First-principles data

Formula; Space group; Case; Functional; Remark; Result; lab value
PuPt2Si2; P4/nmm; (100) surface, 4.2 Å film; SOGGA; "not the ground state; doubtful: it includes the strain energy of another functional's geometry"; E_surf 1.70 J m-2; -
CeO6Ti2; P-31m; -; hybrid DFT (HSE06); -; calculated min. direct gap 3.438 eV; CeO6Ti2 (C2/m): band gap = 2.7 eV
O4VW; P-421m; Nb atom occupying a W lattice site (Nb(W)), x_Nb = 25%; DFT (r2SCAN); -; "a 4.674 Å; unit cell dimension c 5.980 Å; average distance from the dopant site to its 6 nearest neighbors 2.001 Å; per-atom volume change ΔV/V0 5.265 %"; -
O2SrTl2; R-3m; -; r²SCAN0; -; calculated VBM–CBM gap 3.36 eV; -
La2Rh4Ge3Si; P-4m2; neutral Ge vacancy (5-fold site), 30-atom cell, from the pure elements; hybrid DFT (HSE06); doubtful: it includes the strain energy of another functional's geometry; ΔEf 3.30 eV; -
AgF6NiRb2; Fm-3m; -; hybrid DFT (HSE06); -; "average DOS within approximately ±0.2 eV of the Fermi level 0.131 states/eV per atom; spin polarisation in the vicinity of the Fermi level 100 %; maximum spin magnetic moment on a single atom 1.536 Bohr magnetons"; -
Al4Mg2Sr3; C2/m; (010) face, t_film = 9.6 Å; DFT-PBEsol; -; WF 3.26 eV; -
scandium(III) telluride; R-3; -; MACE-MPA-0 (machine-learned potential); -; "elastic modulus C44 25.02 GPa; Voigt-Reuss-Hill Poisson ratio ν_VRH 0.223; longitudinal wave velocity of the polycrystalline aggregate 3.629 km/s; isotropic aggregate VS 2.167 km/s; Debye temperature derived from elastic moduli 227.8 K"; -